Compound; Symmetry; System; Functional; Computed smallest direct gap [eV]
ScBa2NbO6; P4/mmm, No. 123; +1.6% (001) biaxial strain; DFT (r2SCAN); 1.056
Ge2OF2; C2/m, No. 12; -; DFT (r2SCAN); 3.669